{"formula": "NaPtAs", "sg": "P21/c", "case": "no spin", "xc": "r²SCAN", "V/N [Å^3/atom]": 20.8}
{"formula": "FFe4O9PSi", "sg": "C2", "xc": "r²SCAN+U", "V/N [Å^3/atom]": 11.5}
{"formula": "LuSBr", "sg": "Pmmn", "xc": "HSE", "calculated lowest direct bandgap [eV]": 3.90}
{"formula": "Fe5O8Zn", "sg": "F-43m", "case": "transition: Curie", "xc": "r²SCAN+U fit to orders, mean field", "Curie temperature TC in the mean-field approximation (energy-mapping method) [K]": 288}